Computed values

non-crystalline HfO₂ with 6.7 surface OH groups per square nanometer, reaction [C5H7O2]* + HfCl4 → Cl* + [C5H7O2]HfCl3* at a full inhibitor layer of acetylacetone (enol) (bound by Hacac + OH* → C5H7O2* + H2O; 3.3 per nm²), A = 1.19 nm², P = 10 Pa | transition-state theory on HSE06-D3(BJ)//r²SCAN+rVV10 (remark: not checked against measurements; from a constrained structure, not a true saddle; one patch of a glass that a learned potential made; the top may be a constrained point on the way into the layer; with estimated vibrations) | log10 of the forward rate per site in s⁻¹, ignoring the reverse reaction (250 °C): 4.1